DFT results

Q: What does PBEsol + spin-orbit coupling give for Hf3B4 (Immm, #71)?
A: The highest phonon energy is 92 meV.

Task: estimate the r2SCAN + spin-orbit coupling result for MgBe2As2 (P-3m1, #164) (remark: The undoped crystal's own electrons and holes change the coefficient by 10 μV/K or more up to 10¹⁸ per cm³ at 900 K, and the second set's often at heavier doping and lower temperature too. Those values hang on the gap, and on giving electrons and holes the same relaxation time. r2SCAN usually makes a gap too narrow. HSE06 gives these bands a gap of 0.84 eV).
Answer: undoped conductivity over relaxation time (600 K) 0.0026 ×10¹⁸ per Ω m s and undoped conductivity over relaxation time (900 K) 0.058 ×10¹⁸ per Ω m s

Task: estimate the r2SCAN and HSE06 result for Gd2W4O15 (P2_1/c, #14).
Answer: strongest infrared line 807 cm-1, strongest infrared line's intensity 3261 km/mol, total infrared intensity 17061 km/mol and highest polar longitudinal frequency 1013 cm-1

Task: estimate the r2SCAN+rVV10 and r2SCAN result for Ce(IO3)4 (P42/n).
Answer: hole Frohlich coupling 4.18, hole polaron binding 230 meV and mean longitudinal polar phonon 52 meV